According to PET-MAD-S 1.6+D3(BJ) (machine-learned potential), Bi1 Li1 Na2 (space group P6_3/mmc, No. 194) has a C44 of 13.24 GPa, a νH of 0.175, a longitudinal acoustic velocity (polycrystalline average) of 3.322 km/s, a vt (polycrystal) of 2.085 km/s and a Debye temperature from elastic constants of 229.7 K.
At the SevenNet-0+D3(BJ) (machine-learned potential) level, C2 F6 O6 Se2 Zn1 (space group R-3, No. 148) shows a C44 of 10.08 GPa, a highest Gamma-point phonon wavenumber of the calculated cell of 1091 cm⁻¹ and a νH of 0.245.